Calculated properties

According to ωB97M-V/SMD//B3LYP-D4 with 12 explicit outer waters, aqueous [Sn(C5H7O2)(H2O)2]⁺ (seesaw, singlet, ligand bound by 2 carbonyl O; ligand, in any protonation state: acetylacetonate) has a total IAO charge on the outer water molecules of 0.18 e. At the ωB97M-V/SMD//B3LYP-D4 with 12 explicit outer waters level, ScCl(H2O)7²⁺ (aq) (square antiprismatic, singlet) shows a total IAO charge on the outer water molecules of 0.62 e. At the ωB97M-V/SMD//B3LYP-D4 with 12 explicit outer waters level, [Hf(C6H4O2)(OH)4]2− in water (octahedral, singlet, ligand bound by 2 phenolic O; ligand, in any protonation state: catecholate) shows a total IAO charge on the outer water molecules of -0.71 e. At the ωB97M-V/SMD//B3LYP-D4 with 12 explicit outer waters level, the [MoCl3(OH)2(H2O)]⁻ anion in water (octahedrally coordinated, triplet spin state) shows a total IAO charge on the outer water molecules of -0.11 e.